Computed values

1. the gas-phase dissociative electron attachment e⁻ + BH2(OSiMe3) → BH(OSiMe3) + H⁻: CCSD(T)//ωB97X-D3(BJ) (remark: not checked against measurements) thermochemical threshold energy at 0 K 3.63 eV
2. SiO2(101) surface in the α-cristobalite phase with a silanol number of 4.9 OH/nm² (single silanols), etch step (*O)3Si(SH) + H2O(g) → (*O)3Si(OH) + H2S(g) (H2O replacing SH), 1.63 nm² cell: r2SCAN+rVV10 length of the new Si-O bond in the product 1.63 Å
3. solution-phase reaction H2O + Si(SiH3)3(OSiH3) → Si(OH)(SiH3)2(OSiH3) + SiH4 (solvent: water), undissociated molecules at 1 mol/L in pure water, no explicit solvent: ωB97M-V/C-PCM//B3LYP-D4 (remark: checked against only a few measurements) Gibbs energy of reaction at 25 °C -103.8 kJ/mol
4. hydrogenated amorphous silicon carbide (a-SiC:H, 42 at.% H, Si40C44H60 cell), one CH4 molecule, at one cell's bottleneck, in a ring of 9 Si and 9 C atoms, centred 1.53 Å from the nearest atom of the undisturbed glass, closest contact H to H 1.67 Å: PBE0-D3(BJ) on r2SCAN+rVV10 geometries (remark: not checked against measurements; the glass is a bond-switching model) barrier to permeation (highest point of the easiest path through the glass, relative to the free gas) 2.31 eV, barrier to diffusion (highest point of the easiest path through the glass, relative to the lowest site) 2.70 eV
5. non-crystalline Ga2O3, Ga atom (neighbours O at 1.81, 1.84, 1.85 and 1.91 Å; nearest metal Ga at 3.12 Å; 2.4 Å from the defect) at interstitial H (charge +1; as a hydroxyl; nearest metals Ga at 2.3 Å, Ga at 2.4 Å, Ga at 2.4 Å, Ga at 2.8 Å and Ga at 3.0 Å): r2SCAN (remark: not checked against measurements; a learned potential made the glass; without the cell's charged background, about 0.2 eV higher per unit of positive charge; with the core hole its sign may differ) initial-state Ga 1s binding-energy shift (relative to its element's mean in the defect-free film) 0.50 eV, initial-state Ga 1s binding-energy shift (relative to the same atom without the defect) 0.59 eV
6. Ni on Pt's site in free-standing monolayer 1T-PtSe2: HSE06 (remark: such sites, shapes and spins missed their lab check) net spin moment (charge -2) 2 μB, distance from the Ni atom to its nearest neighbour, Se (charge -2) 2.56 Å, Bader charge of the Ni atom (charge -2) 0.74 e
7. the gas-phase dissociative ionization e⁻ + Ru(acac)(CO)2 → Ru(CO)2⁺ + acac + 2 e⁻, acac: acetylacetonato: ωB97M-V//ωB97X-D3(BJ) (remark: not checked against measurements) thermochemical threshold energy at 0 K 11.61 eV
8. periclase (MgO), Li_Mg-V_O complex, in its lowest form at each charge: DD-r2SCAN (remark: not checked against measurements) relaxation volume (charge 0) 0.8 Å³
9. Al (No. 225), Ru-F complex (substitutional Ru and off-center substitutional F on two Al sites), 108-site supercell, 4.46 Å apart, on lattice sites 4.88 Å apart, sharing 1 host neighbour, F beside 3 Al: PBEsol on rescaled r2SCAN geometries (remark: the same calculation in r2SCAN missed its lab check on indium's pairs in Cu and Ag; takes r2SCAN's k-mesh correction, which is too large for this functional; may include binding to the vacancy beside F; may not be converged with the k-mesh) binding energy (positive if they attract) 0.094 eV
10. wurtzite GaN(0001) film sandwiched between O-terminated RuO2(101) electrodes under short-circuit conditions, 8 cation planes thick, rutile RuO2 strained to fit the film, single domain: r2SCAN+rVV10 (remark: not checked against measurements; the electrode is strained by up to 5.2%; an electrode reconstructed; an interface reacted) out-of-plane polarization in the film's middle as a share of the bulk's 98 %
11. bare Ir(111), C atom (in C2H5Zn; bonded to 2 H, C and Zn) of reacted ZnEt2 (split into C2H5Zn (on Ir) and C2H5 (on Ir)), coverage 0.98 per nm²: r2SCAN ΔSCF on r2SCAN+rVV10 geometries (remark: not checked against measurements; other products may be lower) core-level C 1s binding-energy shift (relative to C bonded to 2 H, C and Zn in gaseous ZnEt2, after adding the adsorbate-free surface's work function) -1.17 eV, initial-state part of the C 1s shift (relative to C bonded to 2 H, C and Zn in gaseous ZnEt2, after adding the adsorbate-free surface's work function) 1.00 eV, final-state (screening) part of the C 1s shift (relative to C bonded to 2 H, C and Zn in gaseous ZnEt2, after adding the adsorbate-free surface's work function) -2.17 eV
12. bond-breaking step HCOOH* → COOH* + H* on oxygen-precovered molybdenum (110), 10.7 O nm⁻², 1.12 nm² cell: optB88-vdW//rev-vdW-DF2 (remark: the same calculation in rev-vdW-DF2 missed its lab check on clean surfaces' barriers; the layer has a lower arrangement that the search missed; the barrier may be far too high, as the path may not begin at the reactant's lowest pose; counts from the reactant's rearranged layer; the top may be too high, as its layer is in a higher form than the reactant's; any barrier to entering the layer is left out) energy of the transition state relative to the gas-phase reactant -0.33 eV
13. a-HfO2 with a surface OH coverage of 6.7 per nm², MoO2Cl2 adsorbed on a full inhibitor layer of acetic acid (bound by AcOH + OH* → C2H3O2* + H2O; 6.7 per nm²), 1.19 nm² cell, gas at 10 Pa: transition-state theory on ωB97M-V//r2SCAN+rVV10 (remark: not checked against measurements; one patch of a glass that a learned potential made; with estimated vibrations) log10 of the equilibrium fractional coverage by the intact molecule, ignoring reactions (400 °C) -5.9
14. oxygen vacancy near the a-HfO2/a-InGaZnO4 interface, 2.7 Å into the amorphous InGaZnO4 from interface 1, at a site bonded to 1 Ga + 1 In + 1 Zn: HISS (remark: one site in one model; shallow levels aren't counted; a lower structure may be missing) stable charge with the Fermi level at the VBM of amorphous InGaZnO4 2 e, stable charge with the Fermi level at the CBM of amorphous InGaZnO4 0.00 e
15. AlP (F-43m), 90° Shockley partial, Burgers vector 1/6⟨112⟩, line along ⟨110⟩, glide plane (111), core structure: glide set, with the single-period reconstruction, dipole array with cores 19 Å apart: r2SCAN (remark: not checked against measurements; the cell has little or no gap, so it may not be converged) shortest Al-P bond (at the Al core) 2.32 Å, longest Al-P bond (at the Al core) 2.48 Å, Al-Al bond length (at the Al core) 2.62 Å
16. an O vacancy with added 2 F near the interface of monoclinic HfO2(001) on amorphous SiO2, 0.2 Å into the monoclinic HfO2 from interface 1: HISS (remark: one site in one model; a metastable level in HSE06; includes a wider rearrangement of the stack; the same calculation in HSE06 missed its lab check) transition level above valence band of monoclinic HfO2 (0/-1) 6.12 eV, transition level above valence band of monoclinic HfO2 (-1/-2) 5.94 eV